* Be2Mn (P63/mmc): GGA-PBEsol ρ 4.946 g/cc, mean nearest-neighbour (NN) spacing 2.144 Å, unit-cell parameter a 4.111 Å, cell parameter along the c axis 6.695 Å, ⟨d⟩ from the Mn site to its 16 NNs 2.433 Å [expt.: density = 4.494 g/cm³ (X-ray density), a = 4.231, c = 6.909 Å (MgZn2 type)]
* AlPtW6 (Pm-3), +0.5% isotropic strain within the (001) plane: GGA-PBE ρ 17.25 g/cc, mean nearest-neighbour (NN) spacing 2.563 Å, minimum first-shell coordination distance d_min of W 2.471 Å, longest W–neighbour distance in the first coordination sphere 3.087 Å, (001) out-of-plane strain -0.243 %